Computed values

## Cu2Sb3 (10-11) surface in R-3c, d_slab = 8.4 Å
DFT (r2SCAN) results
remark: doubtful: it includes the strain energy of another functional's geometry
surface energy: 0.53 J m-2

## IrRhNi2 in I-4m2, (100) surface, 7.2 Å film
hybrid DFT (HSE06) results
remark: doubtful: it includes the strain energy of another functional's geometry
surface energy: 2.69 J m-2

## Ti6Al7 in R-3m
TM results
average DOS within approximately ±0.4 eV of the Fermi level: 0.635 states/eV per atom

## corundum-type gallium(III) oxide
hybrid DFT (HSE06) results
theoretical max. energy gap near EF: 4.626 eV
theoretical HOMO-LUMO gap: 4.626 eV
experimental value: band gap = 5.1 eV (α, corundum)

## α′-Ag3In, Li incorporated on the Ag sublattice, site fraction 1/24
DFT (PBEsol) results
remark: doubtful
average DOS within approximately ±0.4 eV of the Fermi level: 0.312 states/eV per atom

## Sc2Ti2N3 in P-1, C incorporated on the N sublattice (next to 4 Sc and 2 Ti), site fraction 1/15
DFT (r2SCAN) results
a: 3.135 Å
cell parameter along the b axis: 5.293 Å
lattice parameter c: 5.504 Å
mean dopant–neighbour distance over the 6 closest atoms: 2.198 Å
relative variation of the volume per atom: 0.763 %

## silver tetrabromomercurate in I-4
PBEsol0 results
C44: 5.85 GPa
maximum zone-centre phonon frequency ω_max of the modelled cell: 164.9 cm-1
νH: 0.346
polycrystalline longitudinal sound velocity: 1.768 km/s
vt (polycrystal): 0.858 km/s
Debye characteristic temperature from elastic data: 91.58 K

## ZnIn2SSe3 in P1, neutral Se antisite on the S site, 35 atoms per supercell, pure elements as reference
hybrid DFT (HSE06) results
E_form: 0.06 eV

## Ta2WV3C6 in C2/m, neutral missing Ta atom, 24 atoms per supercell, pure elements as reference
DFT (r2SCAN) results
E_form: 4.05 eV

## tetragonal zircon BVO in I4_1/amd, Cr incorporated on the vanadium sublattice, site fraction 1/6
hybrid DFT (HSE06) results
a: 7.311 Å
lattice parameter c: 6.403 Å
mean dopant–neighbour distance over the 4 closest atoms: 1.684 Å
relative variation of the volume per atom: -0.065 %

## CsNa2Bi (10-11) surface in P-3m1, d_slab = 8.9 Å
DFT (r2SCAN) results
IP: 2.69 eV

## Pd4Se in P-42_1c
DFT (PBEsol) results
average volume per atom: 15.4 Å3/atom

## YScGe2 in Pmc2_1
hybrid DFT (HSE06) results
theoretical Eg: 0.00 eV

## hafnium mononitride (10-10) surface in P6_3/mmc, d_slab = 5.4 Å
vdW-DF-cx results
average DOS within approximately ±0.2 eV of the Fermi level: 0.434 states/eV per atom

## Na4TlI5 (100) surface in Immm, d_slab = 9.1 Å
hybrid DFT (HSE06) results
E_vac − E_CBM: 1.96 eV

## Ag9ZnIn2 in P4/mmm, neutral Ag interstitial, 24-atom cell
r2SCAN+D3(BJ)+SOC results
average DOS within approximately ±0.4 eV of the Fermi level: 0.268 states/eV per atom

## Mg3HfNi4 in P4/mmm
DFT (PBEsol) results
average DOS within approximately ±0.2 eV of the Fermi level: 0.671 states/eV per atom

## Ru4RhNi in P3m1
DFT (r2SCAN) results
enthalpy of formation: 0.07 eV atom⁻¹

## Sc3Pd2Zn3 (10-10) surface in P-62m, d_slab = 6.0 Å
hybrid DFT (HSE06) results
remark: doubtful
average DOS within approximately ±0.2 eV of the Fermi level: 0.714 states/eV per atom

## FeB-type zirconium monosilicide (110) surface, d_slab = 6.6 Å
DFT (PBEsol) results
WF: 3.98 eV

## BeP2 in P21/c, (001) surface, 3.4 Å film
PBEsol+D3(BJ) results
remark: doubtful: it includes the strain energy of another functional's geometry
surface energy: 1.18 J m-2

## Au4In in I4/m
DFT (PBEsol) results
lowest zone-centre optic mode frequency (negative when imaginary): 58.33 cm-1

## Ba4Al in I4/m
hybrid DFT (HSE06) results
average volume per atom: 53.0 Å3/atom

## ScAuSnS2Se in Cmcm, Ag incorporated on the Au sublattice, site fraction 1/6
vdW-DF3-opt1 results
remark: doubtful: it includes the strain energy of another functional's geometry
energy of substitution: 0.00 eV